Computed values

orthorhombic AsB₃Ga₂N₄ (space group Imm2) was studied in MACE-MPA-0 (machine-learned potential) (remark: doubtful: it relaxed to a cell whose proportions differ from the given one's by over 8%), where its shear modulus (Hill average) equals 108.7 GPa, its Young's modulus (Hill average) equals 276.5 GPa, its Poisson's ratio (Hill average) equals 0.273, its Vickers hardness (empirical estimate) equals 16.41 GPa, its longitudinal speed of sound in a polycrystal equals 8.095 km/s and its transverse speed of sound in a polycrystal equals 4.527 km/s.
Within PBE, zinc-blende SZn (-0.8% [110] uniaxial strain) is found to have a static dielectric constant of 9.4. In experiments on unstrained SZn (cubic, F-43m), the static permittivity is 8.2 (single crystal, free (constant stress)).